- single silicon vacancy near the boundary between SiO$_{2}$ and (001) Si$_{0.5}$Ge$_{0.5}$ epitaxially strained to Si, 4.9 Å into the Si0.5Ge0.5 from interface 1, at a site bonded to 2 Ge + 2 Si: r²SCAN (remark: one site in one model; shallow levels aren't counted; a nearby site is lower; a lower state of another sort isn't counted) stable charge state q at E$_{F}$ = E$_{V}$ (Si$_{0.5}$Ge$_{0.5}$) -1 e, most stable defect charge when the Fermi energy is at the bottom of the Si$_{0.5}$Ge$_{0.5}$ conduction band -2 e
- Ge vacancy with added 2 H near the interface of pseudomorphic Si0.5Ge0.5 on Si(001), 3.5 Å into the Si0.5Ge0.5 from interface 1: TASK (remark: one site in one model; shallow levels aren't counted) stable charge state q at E$_{F}$ = E$_{V}$ (Si$_{0.5}$Ge$_{0.5}$) 0.00 e, most stable defect charge when the Fermi energy is at the bottom of the Si$_{0.5}$Ge$_{0.5}$ conduction band -2 e